First-principles data

At the PBEsol on r2SCAN+rVV10 geometries level, a free-standing (001) film of 6 cation layers cut from monoclinic (P21/c) Hf0.5Zr0.5O2 (Hf and Zr in alternate planes, 2×1 cell, bare, doped with 2 Sc for Hf and 1 O vacancy per 53 Å² cell, dopants in the middle layers) (remark: not checked against measurements) shows a ΔE_sol for host + bixbyite Sc2O3 → Sc-doped host + monoclinic HfO2 of 0.610 eV per Sc.